DFT results

Task: estimate the DFT-r2SCAN result for SrY3Al8 intermetallic in R3m, rhombohedral.
Answer: interband ε2 averaged over 800–2500 nm 35

Task: estimate the DFT-r2SCAN result for LaSc5Zn6 intermetallic in Immm, orthorhombic.
Answer: magnetic polarization J 0.043 T and degree of spin polarisation at the Fermi energy 13 %

Q: What does DFT-r2SCAN give for MnAlCm3S7 in P63, hexagonal?
A: The nearest-neighbour Al–S distance is 2.23 Å, the nearest-neighbour Mn–S distance is 2.52 Å and the Cm–S nearest-neighbor distance is 2.80 Å.

Task: estimate the DFT-r2SCAN result for K3RuO5 in P3121.
Answer: magnetic polarization J 0.025 T

Task: estimate the DFT-r2SCAN result for Fe4Pt5Ga in P4/mmm.
Answer: ⟨V_Bader⟩(Fe) 10.2 Å^3, ⟨V_Bader⟩(Pt) 17.9 Å^3 and ⟨V_Bader⟩(Ga) 10.3 Å^3

Q: What does DFT-r2SCAN give for Mo2Pd5Pt5 intermetallic in C2/m, monoclinic?
A: The density of states at the Fermi level is 0.80 per eV per atom.

Task: estimate the DFT-r2SCAN result for VPt9In2 intermetallic in P4/mmm, tetragonal.
Answer: average Bader charge of V 1.45 e, average Bader charge of Pt -0.41 e and average Bader charge of In 1.12 e

Q: What does DFT-r2SCAN give for LaWMoSi2C in Pmmm, orthorhombic?
A: The volume per atom is 16 Å³/atom.

Task: estimate the DFT-r2SCAN result for the hafnium nickel germanide HfNi6Ge4 in P-6m2, hexagonal.
Answer: σ_abs/V for a small spherical nanoparticle in water at λ = 400–700 nm 14 μm²/μm³ and σ_abs/V for a small spherical nanoparticle in water at λ = 700–1350 nm 4.9 μm²/μm³

Task: estimate the DFT-r2SCAN result for La5Pt4Au in Immm.
Answer: volume per atom 28 Å³/atom

Task: estimate the DFT-r2SCAN result for ordered Rb1.5K0.5SeO3 in P-3m1, trigonal.
Answer: average Bader charge of Rb 0.87 e, average Bader charge of K 0.87 e, average Bader charge of Se 1.92 e and average Bader charge of O -1.22 e

Task: estimate the DFT-r2SCAN result for MoRhPt6 intermetallic in C2/m, monoclinic.
Answer: shear modulus μ 115 GPa, E 304 GPa, transverse contraction ratio 0.32, mass density 18.9 g cm⁻³, bulk modulus B 282 GPa and universal anisotropy index A^U 0.34

Q: What does DFT-r2SCAN give for ZnSc6Se5 in C2/m?
A: The occupation n_3d per Zn atom is 9.9, the centre of gravity of the occupied Zn 3d states with respect to the Fermi energy is -7.38 eV, the occupation n_3d per Sc atom is 2.0, the centre of gravity of the occupied Sc 3d states with respect to the Fermi energy is -2.79 eV, the occupation n_4p per Se atom is 4.8 and the centre of gravity of the occupied Se 4p states with respect to the Fermi energy is -4.99 eV.

Task: estimate the DFT-r2SCAN result for K5(CN2)3 in Im-3m, cubic.
Answer: magnetic polarization J 0.046 T and degree of spin polarisation at the Fermi energy -100 %

Task: estimate the DFT-r2SCAN result for ordered LaPd2Sn0.5Si1.5 in P-4m2, tetragonal.
Answer: lightness (L*) 77, CIELAB a* -4, b* value 10 and CIELAB chroma C* 10

Task: estimate the r²SCAN+rVV10 result for K2TeS4 in C2/m.
Answer: conduction-band effective mass at 19° from [101] 0.42 m0, electron effective mass me* along the b direction 3.5 m0 and conduction-band effective mass at 22° from [10−1] 3.9 m0

Q: What does DFT-r2SCAN give for La2Y3Rh2 intermetallic in C2/m, monoclinic?
A: The bulk modulus K is 44 GPa.

Task: estimate the r²SCAN + SOC result for Cs2PdBi2 intermetallic in Cmcm, orthorhombic.
Answer: spin splitting of the valence band 0.00 meV, coefficient α of the SOC-induced valence-band spin splitting 0.00 eV Å, spin splitting of the conduction band 0.00 meV and coefficient α of the linear-in-k spin splitting in the conduction band 0.00 eV Å

Task: estimate the DFT-r2SCAN result for BaNiAl6 intermetallic in P4/mmm, tetragonal.
Answer: unscreened plasma frequency 4.54 eV, square root of the mean-square Fermi velocity 7.77 ×10⁵ m/s, λ × ρ0 19.1 ×10⁻¹⁶ Ω m², smallest principal plasma frequency 3.37 eV, largest principal value of ωp 5.03 eV and resistivity scaling figure of merit ρλ for the best axis 15.9 ×10⁻¹⁶ Ω m²

Q: What does r²SCAN+rVV10 give for Sr8NiAg2 intermetallic in C2/m, monoclinic?
A: The volume per atom is 43 Å³/atom.

Q: What does r²SCAN+U give for VSb3(PO4)6 in P1?
A: The ΘCW is -0.35 K.

Task: estimate the DFT-r2SCAN result for BaYSn2 intermetallic in P4/mmm, tetragonal.
Answer: principal EFG component Vzz at the Sn site 9.10 ×10²¹ V/m² and electric field gradient asymmetry η at the tin nucleus 0.00

Q: What does DFT-r2SCAN give for Hf2CAs in R3m?
A: The density of states at the Fermi level is 0.46 per eV per atom.

Q: What does r²SCAN+U give for CuZn11Mo12O48 in P1?
A: The occupation n_2p per O atom is 4.9 and the barycentre of the filled part of the O 2p band referenced to the valence band edge Ev is -2.30 eV.